DFT results

gaseous TaO(OH), name: hydroxooxotantalum; binary-encounter-Bethe (BEB) theory on Hartree-Fock orbitals with an ωB97M-V threshold (remark: not checked against measurements; Hartree-Fock's electronic state may differ from DFT's; spin-contaminated); electron-impact ionization rate coefficient (Maxwellian electrons, kT = 2 eV) 6.5e-16 m³/s; electron-impact ionization rate coefficient (Maxwellian electrons, kT = 3 eV) 3.4e-15 m³/s; electron-impact ionization rate coefficient (Maxwellian electrons, kT = 5 eV) 1.6e-14 m³/s; electron-impact ionization rate coefficient (Maxwellian electrons, kT = 10 eV) 6.4e-14 m³/s
gaseous Hf(NH3), name: amminehafnium; binary-encounter-Bethe (BEB) theory on Hartree-Fock orbitals with an ωB97M-V threshold (remark: not checked against measurements; Hartree-Fock's electronic state may differ from DFT's); electron-impact ionization rate coefficient (Maxwellian electrons, kT = 2 eV) 6.7e-15 m³/s; electron-impact ionization rate coefficient (Maxwellian electrons, kT = 3 eV) 2.2e-14 m³/s; electron-impact ionization rate coefficient (Maxwellian electrons, kT = 5 eV) 6.5e-14 m³/s; electron-impact ionization rate coefficient (Maxwellian electrons, kT = 10 eV) 1.7e-13 m³/s
gaseous MgCl(OH), name: chloro(hydroxo)magnesium; binary-encounter-Bethe (BEB) theory on Hartree-Fock orbitals with an ωB97M-V threshold (remark: not checked against measurements); electron-impact ionization rate coefficient (Maxwellian electrons, kT = 2 eV) 1.8e-16 m³/s; electron-impact ionization rate coefficient (Maxwellian electrons, kT = 3 eV) 1.7e-15 m³/s; electron-impact ionization rate coefficient (Maxwellian electrons, kT = 5 eV) 1.1e-14 m³/s; electron-impact ionization rate coefficient (Maxwellian electrons, kT = 10 eV) 5.7e-14 m³/s
gaseous Zn(OtBu), name: (tert-butoxo)zinc; binary-encounter-Bethe (BEB) theory on Hartree-Fock orbitals with an ωB97M-V threshold (remark: not checked against measurements); electron-impact ionization rate coefficient (Maxwellian electrons, kT = 2 eV) 4.1e-16 m³/s; electron-impact ionization rate coefficient (Maxwellian electrons, kT = 3 eV) 2.9e-15 m³/s; electron-impact ionization rate coefficient (Maxwellian electrons, kT = 5 eV) 1.9e-14 m³/s; electron-impact ionization rate coefficient (Maxwellian electrons, kT = 10 eV) 9.8e-14 m³/s
gaseous IrH2Cl, name: chlorodihydridoiridium; binary-encounter-Bethe (BEB) theory on Hartree-Fock orbitals with an ωB97M-V threshold (remark: not checked against measurements; Hartree-Fock's electronic state may differ from DFT's); electron-impact ionization rate coefficient (Maxwellian electrons, kT = 2 eV) 4e-16 m³/s; electron-impact ionization rate coefficient (Maxwellian electrons, kT = 3 eV) 2.8e-15 m³/s; electron-impact ionization rate coefficient (Maxwellian electrons, kT = 5 eV) 1.7e-14 m³/s; electron-impact ionization rate coefficient (Maxwellian electrons, kT = 10 eV) 8e-14 m³/s
gaseous SiCl3(NHtBu), name: (tert-butylamino)trichlorosilane; binary-encounter-Bethe (BEB) theory on Hartree-Fock orbitals with an ωB97M-V threshold (remark: not checked against measurements); electron-impact ionization rate coefficient (Maxwellian electrons, kT = 2 eV) 3.3e-16 m³/s; electron-impact ionization rate coefficient (Maxwellian electrons, kT = 3 eV) 3.2e-15 m³/s; electron-impact ionization rate coefficient (Maxwellian electrons, kT = 5 eV) 2.5e-14 m³/s; electron-impact ionization rate coefficient (Maxwellian electrons, kT = 10 eV) 1.5e-13 m³/s
gaseous WO2I, name: iododioxotungsten; binary-encounter-Bethe (BEB) theory on Hartree-Fock orbitals with an ωB97M-V threshold (remark: not checked against measurements; Hartree-Fock's electronic state may differ from DFT's); electron-impact ionization rate coefficient (Maxwellian electrons, kT = 2 eV) 2.4e-16 m³/s; electron-impact ionization rate coefficient (Maxwellian electrons, kT = 3 eV) 2.1e-15 m³/s; electron-impact ionization rate coefficient (Maxwellian electrons, kT = 5 eV) 1.4e-14 m³/s; electron-impact ionization rate coefficient (Maxwellian electrons, kT = 10 eV) 7.6e-14 m³/s
gaseous CoOF2, name: difluorooxocobalt; binary-encounter-Bethe (BEB) theory on Hartree-Fock orbitals with an ωB97M-V threshold (remark: not checked against measurements; its ionization threshold is unsure; Hartree-Fock's electronic state may differ from DFT's); electron-impact ionization rate coefficient (Maxwellian electrons, kT = 2 eV) 1.2e-17 m³/s; electron-impact ionization rate coefficient (Maxwellian electrons, kT = 3 eV) 2e-16 m³/s; electron-impact ionization rate coefficient (Maxwellian electrons, kT = 5 eV) 2.4e-15 m³/s; electron-impact ionization rate coefficient (Maxwellian electrons, kT = 10 eV) 2.1e-14 m³/s
gaseous RhO, name: rhodium monoxide; binary-encounter-Bethe (BEB) theory on Hartree-Fock orbitals with an ωB97M-V threshold (remark: not checked against measurements; Hartree-Fock's electronic state may differ from DFT's); electron-impact ionization rate coefficient (Maxwellian electrons, kT = 2 eV) 2.9e-16 m³/s; electron-impact ionization rate coefficient (Maxwellian electrons, kT = 3 eV) 2.1e-15 m³/s; electron-impact ionization rate coefficient (Maxwellian electrons, kT = 5 eV) 1.2e-14 m³/s; electron-impact ionization rate coefficient (Maxwellian electrons, kT = 10 eV) 5.5e-14 m³/s
gaseous RhCp(C2H4)(CO), name: carbonyl(cyclopentadienyl)(ethylene)rhodium; binary-encounter-Bethe (BEB) theory on Hartree-Fock orbitals with an ωB97M-V threshold (remark: not checked against measurements; Hartree-Fock's electronic state may differ from DFT's); electron-impact ionization rate coefficient (Maxwellian electrons, kT = 2 eV) 9.5e-16 m³/s; electron-impact ionization rate coefficient (Maxwellian electrons, kT = 3 eV) 5.9e-15 m³/s; electron-impact ionization rate coefficient (Maxwellian electrons, kT = 5 eV) 3.3e-14 m³/s; electron-impact ionization rate coefficient (Maxwellian electrons, kT = 10 eV) 1.6e-13 m³/s
gaseous SiMe(NMe2)2, name: bis(dimethylamido)(methyl)silicon; binary-encounter-Bethe (BEB) theory on Hartree-Fock orbitals with an ωB97M-V threshold (remark: not checked against measurements); electron-impact ionization rate coefficient (Maxwellian electrons, kT = 2 eV) 1.2e-15 m³/s; electron-impact ionization rate coefficient (Maxwellian electrons, kT = 3 eV) 6.1e-15 m³/s; electron-impact ionization rate coefficient (Maxwellian electrons, kT = 5 eV) 3.2e-14 m³/s; electron-impact ionization rate coefficient (Maxwellian electrons, kT = 10 eV) 1.5e-13 m³/s
gaseous Ge(dmamp), name: (1-dimethylamino-2-methyl-2-propoxo)germanium; binary-encounter-Bethe (BEB) theory on Hartree-Fock orbitals with an ωB97M-V threshold (remark: not checked against measurements); electron-impact ionization rate coefficient (Maxwellian electrons, kT = 2 eV) 2.7e-15 m³/s; electron-impact ionization rate coefficient (Maxwellian electrons, kT = 3 eV) 1e-14 m³/s; electron-impact ionization rate coefficient (Maxwellian electrons, kT = 5 eV) 4.1e-14 m³/s; electron-impact ionization rate coefficient (Maxwellian electrons, kT = 10 eV) 1.7e-13 m³/s
gaseous SBr2, name: sulfur dibromide; binary-encounter-Bethe (BEB) theory on Hartree-Fock orbitals with an ωB97M-V threshold (remark: not checked against measurements); electron-impact ionization rate coefficient (Maxwellian electrons, kT = 2 eV) 3.8e-16 m³/s; electron-impact ionization rate coefficient (Maxwellian electrons, kT = 3 eV) 3e-15 m³/s; electron-impact ionization rate coefficient (Maxwellian electrons, kT = 5 eV) 1.8e-14 m³/s; electron-impact ionization rate coefficient (Maxwellian electrons, kT = 10 eV) 8.8e-14 m³/s
gaseous GeMe3(vinyl), name: trimethyl(vinyl)germane; binary-encounter-Bethe (BEB) theory on Hartree-Fock orbitals with an ωB97M-V threshold (remark: not checked against measurements); electron-impact ionization rate coefficient (Maxwellian electrons, kT = 2 eV) 3.7e-16 m³/s; electron-impact ionization rate coefficient (Maxwellian electrons, kT = 3 eV) 3.2e-15 m³/s; electron-impact ionization rate coefficient (Maxwellian electrons, kT = 5 eV) 2.2e-14 m³/s; electron-impact ionization rate coefficient (Maxwellian electrons, kT = 10 eV) 1.2e-13 m³/s
gaseous CuCp(CO), name: carbonyl(cyclopentadienyl)copper; binary-encounter-Bethe (BEB) theory on Hartree-Fock orbitals with an ωB97M-V threshold (remark: not checked against measurements; Hartree-Fock's electronic state may differ from DFT's); electron-impact ionization rate coefficient (Maxwellian electrons, kT = 2 eV) 8e-16 m³/s; electron-impact ionization rate coefficient (Maxwellian electrons, kT = 3 eV) 4.4e-15 m³/s; electron-impact ionization rate coefficient (Maxwellian electrons, kT = 5 eV) 2.2e-14 m³/s; electron-impact ionization rate coefficient (Maxwellian electrons, kT = 10 eV) 1e-13 m³/s
gaseous MoCl2(OH), name: dichloro(hydroxo)molybdenum; binary-encounter-Bethe (BEB) theory on Hartree-Fock orbitals with an ωB97M-V threshold (remark: not checked against measurements; Hartree-Fock's electronic state may differ from DFT's); electron-impact ionization rate coefficient (Maxwellian electrons, kT = 2 eV) 2.2e-16 m³/s; electron-impact ionization rate coefficient (Maxwellian electrons, kT = 3 eV) 2e-15 m³/s; electron-impact ionization rate coefficient (Maxwellian electrons, kT = 5 eV) 1.4e-14 m³/s; electron-impact ionization rate coefficient (Maxwellian electrons, kT = 10 eV) 8e-14 m³/s